Simulation summary

Task: estimate the DFT (r2SCAN) result for an O atom (bonded to 1 In, 1 Ga and 1 Zn; to 2 In and 1 Ga without the defect; 2.85 Å from the defect) at interstitial H (charge -1; as a hydroxyl; nearest metals Zn at 2.6 Å, In at 2.7 Å, In at 2.7 Å, Ga at 3.0 Å and Ga at 3.3 Å) in amorphous InGaZnO4 of low density (5.24 g/cm³) (remark: such values missed their lab check; a learned potential made the glass; metals trap two of the electrons, and in HSE06 such forms are almost never as stable as charge +1; includes a lasting rearrangement of the glass; the sign means little, as η is near 1).
Answer: C_Q(¹⁷O) 4.10 MHz and asymmetry parameter of the nuclear quadrupole interaction 0.92